Computed values

[HSE06 with spin-orbit coupling where it matters, over all directions] cinnabar-type HgTe: CBM effective mass = 0.27 m0; vs experiment: HgTe (phase not stated): electron mass = 0.03 m_e (weighted average over directions)
[HSE06 with spin-orbit coupling where it matters, over all directions] Mg2Zn2InNS4 (Pca2_1), carriers: electrons: CBM effective mass = 0.30 m0
[HSE06 with spin-orbit coupling where it matters, over all directions] Mg3Al2SnTe8 (P-4), carriers: electrons: CBM effective mass = 0.28 m0
[HSE06 with spin-orbit coupling where it matters, over all directions] HgCdS2 (I-42d): CBM effective mass = 0.13 m0